Computed values

ScHfAu2 in Fm-3m by DFT-r2SCAN → modulus of rigidity 32 GPa, E 90 GPa